Simulation summary

When VHfGe [I4/mmm] is calculated with PBEsol, the total magnetic moment per atom is 0.00 μ_B/atom.
When Rh2MgSb [Fm-3m] is calculated with r²SCAN+rVV10, the total magnetic moment per atom is 0.20 μ_B/atom.
We ran revTPSS on Ni4Mn [I4/m] (remark: the magnetic order is undecided) and found that its total magnetic moment per atom is 1.17 μ_B/atom. In the lab, Ni0.8Mn0.2 (alloy) shows a saturation moment per atom of 0.43 μB (96 K, at elevated temperature, not extrapolated to 0 K, magnetization).
We ran r2SCAN on CsTeF5 [Pnma] and found that its total magnetic moment per atom is 0.00 μ_B/atom.
When AuIn5Te8 [P-42m] is calculated with r²SCAN+rVV10, the total magnetic moment per atom is 0.00 μ_B/atom.
We ran r2SCAN on TbPd3Au2 [Cmmm] (remark: 4f moments left out) and found that its total magnetic moment per atom is 0.00 μ_B/atom.
We ran r²SCAN+rVV10 on ZrCuRbSe3 [Cmcm] and found that its total magnetic moment per atom is 0.00 μ_B/atom.
When SrAs2O6 [P63/mcm] is calculated with r2SCAN, the total magnetic moment per atom is 0.00 μ_B/atom.
When Fe3P2O11H3 [Pbcn] is calculated with r²SCAN+U, the total magnetic moment per atom is 0.00 μ_B/atom.
When Be4Ti [I4/mmm] is calculated with r2SCAN, the total magnetic moment per atom is 0.00 μ_B/atom.
We ran r²SCAN+rVV10 on HfCu4Te4 [R3m] and found that its total magnetic moment per atom is 0.00 μ_B/atom.
We ran r2SCAN on OsSi2 [Cmce] and found that its total magnetic moment per atom is 0.00 μ_B/atom.
When Cd7HgAg16Si8S32 [Cm] is calculated with r²SCANh, the total magnetic moment per atom is 0.00 μ_B/atom.
When Nd2Ti2O5Se2 [I4/mmm] is calculated with r2SCAN (remark: 4f moments left out), the total magnetic moment per atom is 0.00 μ_B/atom.
We ran r2SCAN on FeTi2Hf8Sb5 [I422] (remark: the magnetic order is undecided) and found that its total magnetic moment per atom is 0.13 μ_B/atom.
We ran r²SCAN+U on NiMg6O8 [Fm-3m] and found that its total magnetic moment per atom is 0.00 μ_B/atom.
When HgPbB4C16N16 [P-3m1] is calculated with HSE06+D3, the total magnetic moment per atom is 0.00 μ_B/atom.
When Nb2B3 [Cmcm] is calculated with r2SCAN, the total magnetic moment per atom is 0.00 μ_B/atom.
When Y8CoNi8Bi7 [F-43m] is calculated with r2SCAN, the total magnetic moment per atom is 0.00 μ_B/atom.
We ran r²SCAN+rVV10 on In2ZnGeN4 [I-42m] and found that its total magnetic moment per atom is 0.00 μ_B/atom.
When double perovskite TaAlSr2O6 is calculated with r²SCAN+rVV10, the total magnetic moment per atom is 0.00 μ_B/atom.
We ran r2SCAN on Sn2In3Rh6B2 [P-62m] and found that its total magnetic moment per atom is 0.00 μ_B/atom.
We ran r2SCAN on DyVO3 [Pnma] (remark: 4f moments left out; the magnetic order is undecided) and found that its total magnetic moment per atom is 0.40 μ_B/atom.
When MoNiP2 [P63/mmc] is calculated with r2SCAN, the total magnetic moment per atom is 0.00 μ_B/atom.
When Cu12VAs3S16 [R3c] is calculated with r2SCAN, the total magnetic moment per atom is 0.00 μ_B/atom.
When Zr4BiTe3 [P-6m2] is calculated with r²SCAN+rVV10, the total magnetic moment per atom is 0.00 μ_B/atom.
When Ti5CN4 [R-3m] is calculated with r2SCAN, the total magnetic moment per atom is 0.00 μ_B/atom.
We ran r²SCAN+rVV10 on ordered HgSe0.5S0.5 [P3m1] and found that its total magnetic moment per atom is 0.00 μ_B/atom.
We ran r2SCAN on Zr6AlN4 [P63/mmc] and found that its total magnetic moment per atom is 0.00 μ_B/atom.
We ran r2SCAN on double perovskite CuSr2TeO6 and found that its total magnetic moment per atom is 0.00 μ_B/atom.
When MgB2C2 [Pmmn] is calculated with r2SCAN, the total magnetic moment per atom is 0.00 μ_B/atom.
We ran r²SCAN+rVV10 on BiCe2N [P4/nmm] (remark: the magnetic order is undecided) and found that its total magnetic moment per atom is 0.48 μ_B/atom.